First-principles data

Within RPBE, an O vacancy near the SiO2/polar-Al0.25Ga0.75N interfaces (1.1 Å into the amorphous SiO2 from interface 2, the N face, (000-1), of Al0.25Ga0.75N against SiO2, total charge 0, reaction: Si-Si + H2O → Si-OH + H-Si) (remark: one path at one site in one model; the bonds that change differ from those named; an end point may not be fully relaxed; the path dips below its end; not checked against measurements) is found to have a final-state energy on the reaction path, measured from the unreacted neutral site and isolated H2O of 0.52 eV.
an O vacancy near the SiO2/polar-GaN interfaces (1.1 Å into the amorphous SiO2 from interface 2, the N face, (000-1), of GaN against SiO2, total charge 0, reaction: Si-Si + H2O → Si-OH + H-Si) was studied in RPBE (remark: one path at one site in one model; an end point may not be fully relaxed; the path dips below its end; not checked against measurements), where its final-state energy on the reaction path, measured from the unreacted neutral site and isolated H2O equals 0.99 eV.